First-principles data

Q: What does LAK on r2SCAN geometries give for crystalline BP (F-43m) containing 3.12 Mg_B impurities per hundred B sites (1.3×10²¹ cm⁻³) (non-SOC calculation, ordered array of neutral impurities, host at its undoped r2SCAN lattice constants) (remark: not checked against measurements; its carriers are neither clearly free nor bound)?
A: The doping-induced conduction band edge shift (aligned at the host cores) is 0.086 eV, the spectral weight PKm(k) of the conduction band edge state is 93 % and the Mg contribution to the conduction band minimum is 0.7 %.